DFT results

r2SCAN meta-GGA gives scandium aluminum nitride (ScAl₃N₄) (space group Pmn2₁, #31) a formation energy of -1.7 eV/atom.
anisotropic Eliashberg theory in r²SCAN gives Sc₂AsSe (space group P6₃/mmc, #194) a superconducting temperature by anisotropic Eliashberg theory in r2SCAN of 0.0 K.
HSE06, on the structure from r²SCAN+U gives dicalcium cuprate (space group Immm, #71) an electronic permittivity of 4.15.
r²SCAN+U gives NiMnO₂F₂ (space group P2/c, #13) (remark: without scattering by spins) a lattice thermal conductivity along a at 300 K by the Boltzmann equation in r2SCAN+U of 13.34 W/(m K), a lattice thermal conductivity along b at 300 K by the Boltzmann equation in r2SCAN+U of 13.96 W/(m K), a lattice thermal conductivity along c at 300 K by the Boltzmann equation in r2SCAN+U of 19.22 W/(m K), a lattice thermal conductivity in its best direction at 300 K by the Boltzmann equation in r2SCAN+U of 19.24 W/(m K) and a mean lattice thermal conductivity with one isotope of each element at 300 K by the Boltzmann equation in r2SCAN+U of 15.71 W/(m K).
Boltzmann equation in r²SCAN+U gives silver copper iron oxide (Ag₂CuFeO₄) (space group P2/m, #10) a share of the lattice thermal conductivity that is tunnelling between modes at 300 K by the Boltzmann equation in r2SCAN+U of 1.04 % and a mean width of the phonons, as a share of their frequency, at 300 K by the Boltzmann equation in r2SCAN+U of 1.26 %.
phonons at Γ and the response to a field (r²SCAN+rVV10) gives Li₂MgGeTe₄ (space group I-4, #82) a static permittivity, as AMSET was given it of 8.2 and a polar phonon's effective energy of 31 meV.
r2SCAN meta-GGA predicts that CaHf2P3 (space group P-3m1) has a calculated band gap of 0.0 eV.
the Bethe-Salpeter equation (on r²SCAN's bands, from G0W0's gap) predicts that sodium neodymium bromide (Na₃NdBr₆) (space group R-3, #148) (gap: G0W0) (remark: 4f levels left out) has a calculated photon energy of the first bright exciton (counted from G0W0's gap) of 5.90 eV.
r²SCAN+U predicts that zirconium vanadate (space group Pa-3, #205) has a calculated Kane energy of the transition across the least direct gap of 0.00 eV, a calculated height of the onset of absorption above the band gap of 0.14 eV, a birefringence at 589 nm of 0.000 and a refractive index at 589 nm of 2.20.
Boltzmann equation in the hybrid HSE06 gives trirutile LiFe₂F₆ (space group P4₂nm, #102) (temperature: 300) a mean width of the phonons, as a share of their frequency, at 300 K by the Boltzmann equation in HSE06 of 5.52 % and a share of the lattice thermal conductivity that is tunnelling between modes at 300 K by the Boltzmann equation in HSE06 of 23.03 %.
r²SCAN+rVV10 predicts that La₃SbTe₃ (space group P2₁/m, #11) has a density of 5.63 g/cm³, an energy above competing phases of 121 meV/atom and a cohesive energy of 4.97 eV/atom.
DD-RSH-CAM with spin-orbit coupling gives ScGa(BO₃)₂ (space group R-3, #148) a calculated band gap of 8.6 eV.
r2SCAN meta-GGA predicts that L12 ScIr₃ has a volume of 15 Å³/atom.
r2SCAN meta-GGA gives the (001) facet of dicalcium uranate (space group P2₁/c, #14) a surface energy of 0.9 J/m2.
r2SCAN meta-GGA predicts that the (10-10) facet of gadolinium iron boride (GdFe₄B) (space group P6/mmm, #191) has a surface energy of 2.1 J/m2.
r2SCAN meta-GGA gives ThSiTe (space group I4/mmm) a volume of 27 Å³/atom.
Boltzmann equation in r²SCAN+rVV10, with Hg's mass set to 112.4 gives magnesium mercury cadmium sulfide (MgHg₂CdS₄) (space group I-42m, #121) (temperature: 300, mass of: Hg, mass: 112.4) a mean lattice thermal conductivity at 300 K by the Boltzmann equation in r2SCAN, with one element's mass changed of 1.01 W/(m K), a lattice thermal conductivity in its best direction at 300 K by the Boltzmann equation in r2SCAN, with one element's mass changed of 1.12 W/(m K), a lattice thermal conductivity in its worst direction at 300 K by the Boltzmann equation in r2SCAN, with one element's mass changed of 0.79 W/(m K), a ratio of the best direction's lattice thermal conductivity to the worst's at 300 K by the Boltzmann equation in r2SCAN, with one element's mass changed of 1.41, a mean lattice thermal conductivity with one isotope of each element at 300 K by the Boltzmann equation in r2SCAN, with one element's mass changed of 1.01 W/(m K) and a mean width of the phonons, as a share of their frequency, at 300 K by the Boltzmann equation in r2SCAN, with one element's mass changed of 4.08 %.
HSE06 hybrid DFT gives Cu₂GeTeS₂ (space group Imm2, #44) a formation energy of -0.3 eV/atom.
r²SCAN+rVV10 gives zirconium nickel arsenide (Zr₂NiAs₂) (space group P6₃/mmc, #194) a density of 7.48 g/cm³, an energy above competing phases of -31 meV/atom, a cohesive energy of 5.76 eV/atom and a states at Fermi level of 0.16 per eV per atom.
HSE06 hybrid DFT predicts that lead zirconium oxide (PbZrO₄) (space group I4₁/a, #88) has a calculated least direct gap of 3.03 eV.
r2SCAN meta-GGA predicts that anti-Ruddlesden–Popper Ca₄As₂O (space group I4/mmm, #139) has a magnetic moment of 0.0 μB/atom.
DD-RSH-CAM with spin-orbit coupling gives RbLiO (space group Pnma) a calculated excess of the least direct gap over the band gap by DD-RSH-CAM of 0.04 eV.
r2SCAN meta-GGA gives aluminum tantalum oxide (AlTa₂O₆) (space group P4₂/mnm, #136) a magnetic moment of 0.0 μB/atom.
G0W0 from r²SCAN gives SbAs₃Te₆ (space group Cm, #8) an electrons' onset of fast impact ionisation by G0W0 of 2.74 eV, a holes' onset of fast impact ionisation by G0W0 of 2.5 eV, a lifetime of electrons 15 eV above the conduction bottom by G0W0 of 0.45 fs and a calculated band gap by G0W0, as the ionisation rates use it of 0.70 eV.